Computed values

Crystal, Symmetry, Case, Theory, Remark, Average volume per atom [Å³/atom]
Ir-Co compound IrCo2, P-3m1, -, MACE-MPA-0 (machine-learned potential), -, 12
copper zirconium phosphide (CuZrP2), P4/nmm, under 1.5 GPa, r2SCAN+D3(BJ)-ATM, -, 15
Ta-Nb-Co-Al compound TaNb2Co2Al7, Cm, uniaxially strained by +0.75% along [010], PET-OMat-S (machine-learned potential), -, 15
CoCu2, P21/m, -, SevenNet-l3i5 (machine-learned potential), not the ground state, 11